Calculated properties

* tetragonal Ag$_{4}$Pt$_{5}$Rh (space group P4/mmm): DFT-PBEsol (remark: without LO-TO splitting) maximum zone-center phonon frequency (no LO-TO splitting) 217 cm⁻¹
* orthorhombic ordered PbS$_{0.25}$Se$_{0.75}$ (space group Cmmm): PET-OMAD-S (machine-learned potential) (remark: without LO-TO splitting) maximum zone-center phonon frequency (no LO-TO splitting) 166 cm⁻¹
* orthorhombic TaSc$_{2}$N$_{3}$O (space group Immm): MACE-MPA-0 (machine-learned potential) (remark: without LO-TO splitting) maximum zone-center phonon frequency (no LO-TO splitting) 828 cm⁻¹
* rhombohedral NiCo$_{3}$Pt (space group R3m): EAM (force field) (remark: without LO-TO splitting) maximum zone-center phonon frequency (no LO-TO splitting) 300 cm⁻¹
* Rh3NiCu2 (space group P4mm): PET-OMat-S (machine-learned potential) (remark: without LO-TO splitting) maximum zone-center phonon frequency (no LO-TO splitting) 249 cm⁻¹
* RbCdCl2Br (space group P4/mmm): BLYP (remark: without LO-TO splitting) maximum zone-center phonon frequency (no LO-TO splitting) 201 cm⁻¹
* tetragonal Ni$_{2}$Pd$_{2}$GeSi (space group P4mm): PET-OMat-S (machine-learned potential) (remark: without LO-TO splitting) maximum zone-center phonon frequency (no LO-TO splitting) 401 cm⁻¹
* Fe5Pt4Co (space group Pmmm): MACE-MPA-0 (machine-learned potential) (remark: without LO-TO splitting) maximum zone-center phonon frequency (no LO-TO splitting) 210 cm⁻¹
* orthorhombic ordered Zr$_{0.5}$Ti$_{1.5}$Si (space group Fmm2): PET-OMat-S (machine-learned potential) (remark: without LO-TO splitting) maximum zone-center phonon frequency (no LO-TO splitting) 402 cm⁻¹
* In3AlN2Sb2 (space group Amm2): PET-OMat-S (machine-learned potential) (remark: without LO-TO splitting) maximum zone-center phonon frequency (no LO-TO splitting) 565 cm⁻¹
* monoclinic Cd$_{3}$SnS$_{4}$ (space group Pm): DFT-PBEsol (remark: without LO-TO splitting) maximum zone-center phonon frequency (no LO-TO splitting) 303 cm⁻¹
* tetragonal CdPb$_{3}$S$_{4}$ (space group P4/mmm): PET-MAD-S 1.6 (machine-learned potential) (remark: without LO-TO splitting) maximum zone-center phonon frequency (no LO-TO splitting) 266 cm⁻¹
* RbMg4PAs2 (space group P4/mmm): MACE-MPA-0 (machine-learned potential) (remark: without LO-TO splitting) maximum zone-center phonon frequency (no LO-TO splitting) 283 cm⁻¹
* tetragonal GaHfMg$_{2}$ (space group P4/mmm): HSEsol (remark: without LO-TO splitting) maximum zone-center phonon frequency (no LO-TO splitting) 324 cm⁻¹
* trigonal Pb$_{3}$SSe$_{2}$ (space group P$\bar{3}$m1), -1.5% biaxial strain in the (0001) plane: DFT-PBEsol (remark: without LO-TO splitting) maximum zone-center phonon frequency (no LO-TO splitting) 205 cm⁻¹
* rhombohedral ZrNbHfS$_{6}$ (space group R3): rVV10 (remark: without LO-TO splitting) maximum zone-center phonon frequency (no LO-TO splitting) 330 cm⁻¹
* rhombohedral In$_{4}$AgPt$_{2}$ (space group R$\bar{3}$m): DFT-PBEsol (remark: without LO-TO splitting) maximum zone-center phonon frequency (no LO-TO splitting) 173 cm⁻¹
* YTaO4 (space group P-4m2), at 7.5 GPa: DFT-PBEsol (remark: without LO-TO splitting) maximum zone-center phonon frequency (no LO-TO splitting) 695 cm⁻¹ [observed: YTaO4 (M fergusonite (monoclinic)) at ambient pressure: highest zone-centre phonon 825 cm⁻¹ (Raman-active modes only, Raman spectroscopy)]
* PuZn2 (space group P6/mmm): DFT-PBEsol (remark: without LO-TO splitting) maximum zone-center phonon frequency (no LO-TO splitting) 182 cm⁻¹
* HfNF (space group R-3m): r2SCAN+D3(BJ) (remark: without LO-TO splitting) maximum zone-center phonon frequency (no LO-TO splitting) 628 cm⁻¹
* Ag7Cu (space group Fm-3m): EAM (force field) (remark: without LO-TO splitting) maximum zone-center phonon frequency (no LO-TO splitting) 189 cm⁻¹
* orthorhombic Ga$_{2}$CuBa (space group Cmcm): DFT-HSE06 (remark: without LO-TO splitting) maximum zone-center phonon frequency (no LO-TO splitting) 200 cm⁻¹
* C14H30Cl2N4O8 (space group P1): rVV10 (remark: without LO-TO splitting) maximum zone-center phonon frequency (no LO-TO splitting) 3349 cm⁻¹
* monoclinic PdCo$_{3}$Ge$_{4}$ (space group C2/m): SevenNet-0 (machine-learned potential) (remark: without LO-TO splitting) maximum zone-center phonon frequency (no LO-TO splitting) 254 cm⁻¹
* trigonal V$_{2}$SnHf$_{2}$Se$_{10}$ (space group P$\bar{3}$m1): rVV10 (remark: without LO-TO splitting) maximum zone-center phonon frequency (no LO-TO splitting) 256 cm⁻¹
* tetragonal ZnRuBa$_{2}$N (space group P4/mmm): DFT-HSE06 (remark: without LO-TO splitting) maximum zone-center phonon frequency (no LO-TO splitting) 641 cm⁻¹
* triclinic C$_{32}$H$_{22}$Br$_{2}$O$_{2}$ (space group P$\bar{1}$), at 2 GPa: HSE06+D3(BJ) (remark: without LO-TO splitting) maximum zone-center phonon frequency (no LO-TO splitting) 3270 cm⁻¹
* monoclinic RhCs$_{3}$F$_{6}$ (space group C2/m): SevenNet-0 (machine-learned potential) (remark: without LO-TO splitting) maximum zone-center phonon frequency (no LO-TO splitting) 475 cm⁻¹
* rhombohedral Na$_{2}$CsAs (space group R$\bar{3}$m): MACE-MPA-0 (machine-learned potential) (remark: without LO-TO splitting) maximum zone-center phonon frequency (no LO-TO splitting) 194 cm⁻¹
* monoclinic C$_{6}$H$_{6}$BrN (space group P2$_{1}$/m): r2SCAN+D3(BJ) (remark: without LO-TO splitting) maximum zone-center phonon frequency (no LO-TO splitting) 3212 cm⁻¹
* tetragonal PbCdAs$_{2}$ (space group I$\bar{4}$2d): DFT-PBEsol (remark: without LO-TO splitting) maximum zone-center phonon frequency (no LO-TO splitting) 199 cm⁻¹
* K2NaUBr6 (space group Fm-3m): SevenNet-0 (machine-learned potential) (remark: without LO-TO splitting) maximum zone-center phonon frequency (no LO-TO splitting) 174 cm⁻¹